- HfAuAl (P-6m2): DFT (LDA) density of states within about 0.2 eV of the Fermi energy 0.529 states/eV per atom, Fermi-surface average of vF 4.703 10⁵ m/s
- Mg6La4CuAg (Fmm2, no. 42): r2SCAN+SOC heat of formation -0.10 eV/atom
- Y4AsBiSb2 (Cmmm, no. 65), -3.6% biaxial strain in (001), no Poisson relaxation: DFT-HSE06 (remark: without LO-TO splitting) maximum zone-center phonon frequency (no LO-TO splitting) 219 cm⁻¹
- zinc peroxide (ZnO2) (Pa-3, no. 205), under biaxial strain of +2% in the (001) plane: DFT-r2SCAN total energy per atom referenced to zero strain 5.870 meV per atom, avg. in-plane stress (+ = tension) 4.651 GPa
- Na2Mg2SbAs (P4/nmm, no. 129), (2,2) superlattice: DFT-PBEsol atomic volume 24.9 Å³/atom
- half-Heusler NbRuSb (F-43m, no. 216): OFR2 atomic volume 19.2 Å³/atom
- Ti6Si2P (P-62m, no. 189): DFT-PBEsol heat of formation -0.92 eV/atom
- KRbLi2I4 (Amm2): DFT (LDA) heat of formation -1.70 eV/atom
- InAl3Sb4 (P3m1, no. 156), under biaxial strain of +2% in the (11-20) plane: DFT-r2SCAN atomic volume 31.7 Å³/atom
- Lu2OSeF2 (R-3m, no. 166), fixed La2OSeF2 cell: DFT-r2SCAN lowest zone-center optical phonon frequency (negative if imaginary) -66.33 cm⁻¹
- lithium indium telluride (LiInTe2) (P-3m1, no. 164), +1.5% uniaxial strain parallel to [11-20]: DFT-r2SCAN lowest zone-center optical phonon frequency (negative if imaginary) 81.85 cm⁻¹
- Mo4SiC2P (P-6m2, no. 187): BEEF-vdW density of states within about 0.2 eV of the Fermi energy 0.653 states/eV per atom
- BaSrI3Cl (R3m, no. 160): DFT-PBEsol (remark: doubtful: the cell and its end members may not have kept one structure) ΔH_mix relative to BaSrCl4 (R-3m) and BaSrI4 (R-3m) 54.91 meV per atom
- Ti6Ga2P (P-62m, no. 189): MS2 (remark: doubtful: it includes the strain energy of another functional's geometry) heat of formation -0.69 eV/atom
- In2Al4P3Sb3 (P3m1, no. 156), under biaxial strain of -2% in the (11-20) plane: DFT-PBEsol total energy per atom referenced to zero strain 7.663 meV per atom, avg. in-plane stress (+ = tension) -2.337 GPa
- ZrGeSiN4 (Imma): MS0 (remark: doubtful: it includes the strain energy of another functional's geometry) heat of formation -0.60 eV/atom